Simulation summary

## amorphous MoO3 with 4.1 OH/nm² (model of the native oxide on Mo), tetrakis(dimethylamido)hafnium adsorbed on a full inhibitor layer of acetic acid (bound by AcOH + OH* → C2H3O2* + H2O; 4.1 per nm²), 1.46 nm² surface unit cell
rev-vdW-DF2//r²SCAN+rVV10 results
remark: not checked against measurements; a structure isn't fully relaxed; includes a rearrangement of the surface; one patch of a glass that a learned potential made; the reference layer relaxed to a lower form
adsorption energy for molecular (undissociated) adsorption, negative if favorable: -1.08 eV